Computed values

We ran DFT-r2SCAN on As at the coincidence boundary between Mo (001) and TiN (001) (substituting for Mo 2.6 Å from the interface plane, one solute atom per 0.79 nm², matched at 8:9 surface cells, rotated by 45°, TiN strained by -0.7% and -0.7%) (remark: not checked against measurements; an idealized interface, with no sites tried inside the TiN) and found that its solute binding energy relative to a substitutional site in bulk Mo, negative if bound is -0.92 eV.
We ran DD-r2SCAN on the C_O-As_Si complex in alpha-quartz silicon(IV) oxide (net spin 1 μB at charge +2 and 0 μB at charge +1) (remark: it has rearranged away from the named sites; the same atoms are lower as another defect; such values missed their lab check) and found that its vertical photoluminescence energy for electron capture at charge +2 is 6.42 eV, its vertical absorption energy for exciting an electron from the defect at charge +1 to the conduction band is 9.42 eV, its vertical emission energy for radiative hole capture at charge state +1 is 1.16 eV and its E_opt (vertical), hole photoionization to the valence band from charge +2 is 4.16 eV.
We ran DFT-r2SCAN on an excess carbon atom in a-Mo2C (in one cell, at the highest saddle of the easiest endless path, with nearby atoms C 1.41, Mo 2.02, Mo 2.11, Mo 2.22, Mo 2.32, Mo 2.46 Å away, without zero-point energy) (remark: not checked against measurements; a most stable site has a host atom moved to another place, and a lower one may have been missed; exchange with the host's own atoms wasn't searched, and may be easier; for H in metallic glasses such barriers are mostly above the measured ones; a learned potential made the glass) and found that its activation energy for diffusion is 2.69 eV.
We ran DFT-r2SCAN on an H atom (neighbours Zn at 1.68 Å (which has 3 O), In at 2.10 Å (5 O); nearest O at 2.57 and 2.72 Å; H at 1.61 Å) at two interstitial H from a split H2 (charge 0; as one H on metal and a hydroxyl; the metals nearest to either H are Zn at 1.7 Å, In at 2.1 Å, Zn at 2.5 Å, Zn at 2.5 Å and In at 2.7 Å) in melt-quenched amorphous InGaZnO4 (quench rate 270 K/ps) (remark: such values missed their lab check, which had only other elements; a learned potential made the glass) and found that its NQCC C_Q for ²H is 0.049 MHz and its η (EFG) is 0.40.
When the complex of an interstitial C atom and a substitutional S_Mo defect in molybdenum (space group Im-3m) (108-site supercell) is calculated with PBEsol on rescaled r2SCAN geometries (remark: not checked against measurements; the interaction reaches far, so further shells and periodic images may matter; only an order of magnitude, with no vibrational entropy), the common logarithm of the equilibrium pair formation constant at 100 °C (pairs over the product of unbound solutes, each normalised per host atom, at infinite dilution) is 12.6 and the common logarithm of the equilibrium pair formation constant at 400 °C (pairs over the product of unbound solutes, each normalised per host atom, at infinite dilution) is 6.8.
We ran PBEsol on HSE06 geometries on Mn on Hf's site in HfSiO4 (space group I41/amd) (charge -1, spin 2, about C2v symmetry, nucleus: Mn with 6 O at 1.97 to 2.22 Å, part of the defect and with the most spin) (remark: transition-metal guests' couplings missed their lab check; the orbital term is left out, and may be large) and found that its A_iso(⁵⁵Mn) is -133 MHz and its dipolar part T of the ⁵⁵Mn hyperfine interaction (A∥ = a_iso + 2T) is -28.6 MHz.
When antipolar orthorhombic (Pbca) Hf0.5Zr0.5O2 with Ho on 6.25% of the cation sites and compensating vacancies on 1.56% of the O sites (stress-free, one quasi-random Hf15Zr15Ho2O63 cell) is calculated with DFT-r2SCAN (remark: not checked against measurements), the total energy difference with respect to the polar Pca2_1 polymorph is -9.4 meV per formula unit.
When substitutional B on the Si site with added H near the Si4O5N2/Si(001) interface (7.7 Å into the Si from interface 1) is calculated with DFT-r2SCAN (remark: one site in one model; shallow levels aren't counted), the stable charge state throughout the Si band gap is 0.00 e.
When the reaction Si-C + H2S → Si-SH + H-C of one molecule with one Si-C bond in a-SiC:H with 42 at.% H (modeled as Si40C44H60) (at one 1.89 Å bond picked for a low product, with the attacked Si bonded to 4 C, and the leaving C to 1 H and 3 Si at angles of 84°, 113° and 116° to the bond, at the transition state) is calculated with r2SCAN+rVV10 (remark: the glass is a bond-switching model; the highest of 2 saddles), the partial charge of the attacked silicon from Bader analysis is 2.64 e, the Bader charge of the leaving carbon is -1.80 e, the QTAIM charge of the molecule's S atom is -0.13 e and the QTAIM charge of the transferred H atom is 0.07 e.
We ran rev-vdW-DF2 on Ru(acac)2 adsorbed on Al/Ru-terminated RuAl(110) (acac: acetylacetonate) (remark: this method missed its lab check) and found that its ΔE_form (ref. Ru(s), CH4(g), H2O(g), H2(g)) is 8.62 eV.
We ran r2SCAN on HSE06 geometries on the Va_O-Mg_Hf complex in ferroelectric orthorhombic hafnium dioxide (charge +1, spin 1/2, on the O site with 3 Hf at a mean 2.10 Å, about C1 symmetry, nucleus: Hf with 7 O at 2.04 to 2.24 Å, 2.24 Å from the atom with the most spin) (remark: this charge is never the stable one; the electron may be partly the host's own) and found that its atomic spin population (Voronoi partitioning) is -0.012 electrons.
When the bimolecular gas-phase abstraction step SiCl3 + WO2Cl2 → SiCl4 + WO2Cl is calculated with ωB97X-D3(BJ), the Hirshfeld stockholder charge on the first product's tungsten atom is 0.77 e, the length of the newly formed Si–Cl bond in the second product is 2.02 angstrom, the Mayer bond order between the newly bonded Si and Cl atoms in the second product is 1.25 and the Hirshfeld charge on Si in the second product is 0.34 e.
When cleavage of chlorine from surface-bound AlClI, with AlI and Cl both staying adsorbed, on Ni2Al3(10-11) terminated by aluminum is calculated with rev-vdW-DF2 (remark: this method puts whole depositions too far uphill), the ΔE_rxn (species adsorbed separately) is -0.41 eV.
When diffusion of the pair of substitutional B and a vacancy on Si sites along the (211) twin boundary in C11b MoSi2 is calculated with DFT-r2SCAN (remark: not checked against measurements), the energy of the defect at the boundary minus that of the same defect in bulk MoSi2 is -2.02 eV.
We ran DFT-HSE06 on oxygen vacancy with 2 incorporated fluorine atoms near the interface of amorphous HfO2 on amorphous InGaZnO4 (2.0 Å into the amorphous InGaZnO4 from interface 2) (remark: one site in one model; a nearby site is lower; a lower state of another sort isn't counted; a lower structure may be missing; not checked against measurements) and found that its energy released on binding 2 free F atoms, for E_F = E_CBM of amorphous InGaZnO4 is 8.16 eV.
When a Ga vacancy near the GaN(0001)/HfO2 interface (6.1 Å into the GaN from interface 1, the Ga face, (0001), of GaN against HfO2, at a site bonded to 4 N) is calculated with DFT-HSE06 (remark: one site in one model; this method missed its lab check), the Franck–Condon (vertical) charge transition level, 0 → -1, above the GaN valence band edge is 1.85 eV, the relaxation energy after the vertical transition from charge 0 to -1 is 0.50 eV, the Franck–Condon (vertical) charge transition level, -1 → 0, above the GaN valence band edge is 0.81 eV, the relaxation energy after the vertical transition from charge -1 to 0 is 0.54 eV and the ΔQ (0/-1) is 1.9 amu^½ Å.